According to ωB97X-D3(BJ), the gas-phase oxidative addition Pt(CH3)2(cod) + HF → PtH(CH3)2(cod)F (cod: 1,5-cyclooctadiene) (remark: the path may end in a higher isomer of the product) has a net atomic charge of Pt in the product from Hirshfeld population analysis of 0.50 e.